First-principles data

crystal  space group  case  method  lowest q = 0 optical phonon frequency ν_opt (minus sign if imaginary) [cm^-1]
Cd2HfO4  C2/m  -  r2SCAN meta-GGA  55.88
ZnYAl4  P-3m1, #164  -  GGA-PBEsol  -30.62
Mg2ZrIn  P4/mmm, #123  -  PET-OMat-S (machine-learned potential)  131.1
NiAlGe  F-43m, #216  uniaxial strain ∥ [110]: +2.4%  HSEsol  204.2
Sr2Au3Ge  R-3m  -  PET-OMat-S (machine-learned potential)  14.76
β-silver aluminium oxide  -  -  GGA-PBEsol  46.20
NiAu2Zn  Fm-3m, #225  -  optB88-vdW  114.1
HfMoS3Te  P3m1, #156  external pressure of 4 GPa  r²SCAN+D3(BJ)  32.49